According to HSE, the complex formed by a Cl-for-C substitution and a C antisite on the Si site in 4H-SiC (4H polytype, charge 0, spin 1/2, on the hexagonal site of C and the quasi-cubic site of Si, about Cs symmetry, nucleus: C with 4 Si at 1.83 to 1.89 Å, 1.83 Å from the atom with the most spin) has a ¹³C Fermi contact term a of 26.8 MHz, a ¹³C anisotropic hyperfine parameter b (A∥ = a + 2b) of 1.98 MHz, a spin-up minus spin-down electron count in the atom's Voronoi cell of 0.030 electrons, a s contribution to the site's PAW-sphere spin magnetisation of 0.004 electrons and a N_p↑ − N_p↓ in the atom's PAW sphere of 0.004 electrons.